Calculated properties

| Compound | Symmetry | Case | Method | Remark | Ti-rich equilibrium activation enthalpy of diffusion via V_Ti, with its most stable site as the zero of energy [eV] | Equilibrium activation energy Q for diffusion via Ti vacancies in the Si-rich limit, measured from its lowest-energy site [eV] |
|---|---|---|---|---|---|---|
| TiSi | Pnma | Mn in solid solution, Δμi ≤ 0 and vacancy E_f ≥ 0 as the only bounds on the rich limits, no limits from other compounds | optB86b-vdW on r2SCAN geometries | the same calculation in r2SCAN missed its lab check | 7.54 | 4.56 |